First-principles data

Q: What does r²SCAN give for Ti$_{3}$NbGa$_{2}$C$_{2}$ (No. 156)?
A: The reflectance at 450 nm is 50 %, the reflectance at 550 nm is 48 %, the reflectance at 633 nm is 49 % and the reflectance at 650 nm is 49 %.

Task: estimate the r²SCAN result for Ba$_{2}$Ir$_{2}$Sn$_{2}$N (No. 12).
Answer: shortest Ir–N bond length 1.84 angstrom, shortest Ir–Sn bond length 2.65 angstrom and shortest Ba–N bond length 3.00 angstrom

Q: What does r²SCAN give for Ag7Zn5In (Imm2)?
A: The nearest-neighbour Zn–Zn distance is 2.58 angstrom, the shortest Ag–Zn bond length is 2.64 angstrom, the nearest-neighbour Ag–Ag distance is 2.77 angstrom and the shortest Ag–In bond length is 3.12 angstrom.

Q: What does r²SCAN give for BiSc$_{5}$Se$_{4}$ (No. 71)?
A: The per-atom electron population of the occupied Bi(6s) states is 1.6, the bismuth 6s band centre (filled states only, Fermi level at zero) is -11.87 eV, the per-atom electron population of the occupied Bi(6p) states is 4.0, the bismuth 6p band centre (filled states only, Fermi level at zero) is -3.14 eV, the per-atom electron population of the occupied Sc(3d) states is 1.9 and the scandium 3d band centre (filled states only, Fermi level at zero) is -3.09 eV.

Task: estimate the r²SCAN result for La$_{2}$FeGe$_{3}$ (No. 69).
Answer: average La Bader charge 1.50 e, average Fe Bader charge -0.23 e and average Ge Bader charge -0.92 e

Task: estimate the r²SCAN result for Sc$_{4}$CuAgGa$_{2}$ (No. 166).
Answer: real part of the dielectric function at 633 nm 2.3 and absorptive part ε$_{2}$ of the complex permittivity for 633 nm light 15

Task: estimate the r2SCAN+rVV10 result for Rb$_{2}$ZrS$_{3}$ (No. 63).
Answer: energy separation between the two highest valence bands 0.12 eV

Q: What does r²SCAN give for Pd$_{6}$Cu$_{2}$Si (No. 136)?
A: The interband imaginary permittivity ε″ at 3 eV is 10 and the interband imaginary permittivity ε″ at 5 eV is 5.6.

Task: estimate the r²SCAN result for MgNi3P2 (C2/m).
Answer: width of the photon-energy range with hyperbolic dispersion 0.00 eV and average interband ε₂ between 800 and 2500 nm 32

Task: estimate the r2SCAN+SOC result for Ca$_{3}$VBr$_{8}$ (No. 166).
Answer: MAE density 0.013 MJ/m³ and magnetocrystalline anisotropy energy 0.030 meV per magnetic atom

Task: estimate the r²SCAN result for Ni$_{4}$AlSi (No. 26).
Answer: Bader volume averaged over Ni sites 12.5 Å³, Bader volume averaged over Al sites 5.0 Å³ and Bader volume averaged over Si sites 10.6 Å³

Q: What does r2SCAN+U+rVV10 give for K$_{3}$Na$_{3}$MnBr$_{8}$ (No. 166)?
A: The average K Bader charge is 0.83 e, the average Na Bader charge is 0.88 e, the average Mn Bader charge is 1.37 e and the average Br Bader charge is -0.81 e.